Simulation summary

r2SCAN meta-GGA run on Co5Ni [Cm] finished: mean atoms-in-molecules (AIM) charge on Co = 0.03 e, mean atoms-in-molecules (AIM) charge on Ni = -0.17 e
r2SCAN meta-GGA run on RuOF [P4_2/m] finished: mean atoms-in-molecules (AIM) charge on Ru = 1.61 e, mean atoms-in-molecules (AIM) charge on O = -0.91 e, mean atoms-in-molecules (AIM) charge on F = -0.70 e
r2SCAN+rVV10 run on RbSnBr2Cl [I4/mcm] finished: mean atoms-in-molecules (AIM) charge on Rb = 0.89 e, mean atoms-in-molecules (AIM) charge on Sn = 1.24 e, mean atoms-in-molecules (AIM) charge on Br = -0.69 e, mean atoms-in-molecules (AIM) charge on Cl = -0.75 e
r2SCAN+rVV10 run on C13H18N4O2 [P-1] finished: mean atoms-in-molecules (AIM) charge on C = 0.34 e, mean atoms-in-molecules (AIM) charge on H = 0.06 e, mean atoms-in-molecules (AIM) charge on O = -1.19 e, mean atoms-in-molecules (AIM) charge on N = -0.80 e
r2SCAN+rVV10 run on Ba2Au [P-3m1] finished: mean atoms-in-molecules (AIM) charge on Ba = 0.82 e, mean atoms-in-molecules (AIM) charge on Au = -1.64 e
r2SCAN meta-GGA run on Ca2RhPdN [P4/mmm] finished: mean atoms-in-molecules (AIM) charge on Ca = 1.40 e, mean atoms-in-molecules (AIM) charge on Rh = -0.21 e, mean atoms-in-molecules (AIM) charge on Pd = -1.23 e, mean atoms-in-molecules (AIM) charge on N = -1.36 e
r2SCAN meta-GGA run on NbMo2 [Fmmm] finished: mean atoms-in-molecules (AIM) charge on Nb = 0.38 e, mean atoms-in-molecules (AIM) charge on Mo = -0.19 e
r2SCAN meta-GGA run on Zr4NiGa3 [Pmm2] finished: mean atoms-in-molecules (AIM) charge on Zr = 1.39 e, mean atoms-in-molecules (AIM) charge on Ni = -1.54 e, mean atoms-in-molecules (AIM) charge on Ga = -1.34 e
r2SCAN meta-GGA run on silver fluorosilicate [C2/m] finished: mean atoms-in-molecules (AIM) charge on Ag = 0.83 e, mean atoms-in-molecules (AIM) charge on Si = 3.41 e, mean atoms-in-molecules (AIM) charge on F = -0.85 e
r2SCAN+U run on monoclinic cerium orthotantalate finished: mean atoms-in-molecules (AIM) charge on Ce = 2.21 e, mean atoms-in-molecules (AIM) charge on Ta = 3.03 e, mean atoms-in-molecules (AIM) charge on O = -1.31 e
r2SCAN+rVV10 run on CsPdS [C2/m] finished: mean atoms-in-molecules (AIM) charge on Cs = 0.77 e, mean atoms-in-molecules (AIM) charge on Pd = 0.04 e, mean atoms-in-molecules (AIM) charge on S = -0.81 e
r2SCAN meta-GGA run on La8Fe2Co [P-1] finished: mean atoms-in-molecules (AIM) charge on La = 0.58 e, mean atoms-in-molecules (AIM) charge on Fe = -1.50 e, mean atoms-in-molecules (AIM) charge on Co = -1.64 e
r2SCAN meta-GGA run on KBe2B3O7 [C2/c] finished: mean atoms-in-molecules (AIM) charge on K = 0.88 e, mean atoms-in-molecules (AIM) charge on Be = 1.76 e, mean atoms-in-molecules (AIM) charge on B = 2.43 e, mean atoms-in-molecules (AIM) charge on O = -1.67 e
r2SCAN meta-GGA run on Sc4Mo2Zn3C3 [C2/c] finished: mean atoms-in-molecules (AIM) charge on Sc = 1.61 e, mean atoms-in-molecules (AIM) charge on Mo = 0.79 e, mean atoms-in-molecules (AIM) charge on Zn = -0.83 e, mean atoms-in-molecules (AIM) charge on C = -1.84 e
r2SCAN meta-GGA run on TiZn2Ga [P4/mmm] finished: mean atoms-in-molecules (AIM) charge on Ti = 1.23 e, mean atoms-in-molecules (AIM) charge on Zn = -0.33 e, mean atoms-in-molecules (AIM) charge on Ga = -0.58 e
r2SCAN meta-GGA run on low-temperature Ru2Ge3 finished: mean atoms-in-molecules (AIM) charge on Ru = -0.39 e, mean atoms-in-molecules (AIM) charge on Ge = 0.26 e
r2SCAN meta-GGA run on Cr2C [Pnnm] finished: mean atoms-in-molecules (AIM) charge on Cr = 0.87 e, mean atoms-in-molecules (AIM) charge on C = -1.75 e
r2SCAN meta-GGA run on Zr3AlC2 MAX phase [P63/mmc] finished: mean atoms-in-molecules (AIM) charge on Zr = 1.73 e, mean atoms-in-molecules (AIM) charge on Al = -0.95 e, mean atoms-in-molecules (AIM) charge on C = -2.12 e
r2SCAN meta-GGA run on Mg2In4Ga [P1] finished: mean atoms-in-molecules (AIM) charge on Mg = 1.39 e, mean atoms-in-molecules (AIM) charge on In = -0.60 e, mean atoms-in-molecules (AIM) charge on Ga = -0.39 e
r2SCAN+U run on Ba3Zr2VO9 [C2/m] finished: mean atoms-in-molecules (AIM) charge on Ba = 1.57 e, mean atoms-in-molecules (AIM) charge on Zr = 2.62 e, mean atoms-in-molecules (AIM) charge on V = 2.23 e, mean atoms-in-molecules (AIM) charge on O = -1.35 e
r2SCAN meta-GGA run on La3Pd2Zn9 [Immm] finished: mean atoms-in-molecules (AIM) charge on La = 1.40 e, mean atoms-in-molecules (AIM) charge on Pd = -0.83 e, mean atoms-in-molecules (AIM) charge on Zn = -0.28 e
r2SCAN+rVV10 run on Ba2MgHfS5 [Cmc2_1] finished: mean atoms-in-molecules (AIM) charge on Ba = 1.48 e, mean atoms-in-molecules (AIM) charge on Mg = 1.67 e, mean atoms-in-molecules (AIM) charge on Hf = 2.26 e, mean atoms-in-molecules (AIM) charge on S = -1.38 e
r2SCAN meta-GGA run on Ag4ZnAl2 [R-3m] finished: mean atoms-in-molecules (AIM) charge on Ag = -0.70 e, mean atoms-in-molecules (AIM) charge on Zn = 0.27 e, mean atoms-in-molecules (AIM) charge on Al = 1.27 e
r2SCAN meta-GGA run on Hf3CoSi3 [C2/m] finished: mean atoms-in-molecules (AIM) charge on Hf = 1.43 e, mean atoms-in-molecules (AIM) charge on Co = -0.81 e, mean atoms-in-molecules (AIM) charge on Si = -1.16 e
r2SCAN meta-GGA run on Y2Cu2Sn3 [Cmcm] finished: mean atoms-in-molecules (AIM) charge on Y = 1.59 e, mean atoms-in-molecules (AIM) charge on Cu = -0.35 e, mean atoms-in-molecules (AIM) charge on Sn = -0.82 e
r2SCAN+rVV10 run on K2Sc2HfTe6 [C2/m] finished: mean atoms-in-molecules (AIM) charge on K = 0.80 e, mean atoms-in-molecules (AIM) charge on Sc = 1.70 e, mean atoms-in-molecules (AIM) charge on Hf = 1.90 e, mean atoms-in-molecules (AIM) charge on Te = -1.15 e
r2SCAN meta-GGA run on RbBaPdF6 [Imma] finished: mean atoms-in-molecules (AIM) charge on Rb = 0.93 e, mean atoms-in-molecules (AIM) charge on Ba = 1.73 e, mean atoms-in-molecules (AIM) charge on Pd = 1.59 e, mean atoms-in-molecules (AIM) charge on F = -0.71 e
r2SCAN meta-GGA run on PdAsS [P213] finished: mean atoms-in-molecules (AIM) charge on Pd = 0.15 e, mean atoms-in-molecules (AIM) charge on As = 0.43 e, mean atoms-in-molecules (AIM) charge on S = -0.58 e
r2SCAN+rVV10 run on Ra2CaTe3 [P-3m1] finished: mean atoms-in-molecules (AIM) charge on Ra = 1.43 e, mean atoms-in-molecules (AIM) charge on Ca = 1.50 e, mean atoms-in-molecules (AIM) charge on Te = -1.45 e
r2SCAN meta-GGA run on TlRhUS3 [Cmcm] finished: mean atoms-in-molecules (AIM) charge on Tl = 0.61 e, mean atoms-in-molecules (AIM) charge on Rh = 0.09 e, mean atoms-in-molecules (AIM) charge on U = 2.00 e, mean atoms-in-molecules (AIM) charge on S = -0.90 e
r2SCAN meta-GGA run on NiPdCu [I4mm] finished: mean atoms-in-molecules (AIM) charge on Ni = 0.15 e, mean atoms-in-molecules (AIM) charge on Pd = -0.26 e, mean atoms-in-molecules (AIM) charge on Cu = 0.11 e
r2SCAN+rVV10 run on Rb2Tl2Se3 [C2/m] finished: mean atoms-in-molecules (AIM) charge on Rb = 0.81 e, mean atoms-in-molecules (AIM) charge on Tl = 0.54 e, mean atoms-in-molecules (AIM) charge on Se = -0.90 e